Simulation summary

## Li3BeMnN4 (space group I-4)
GGA-PBE results
volume: 9.6 Å³/atom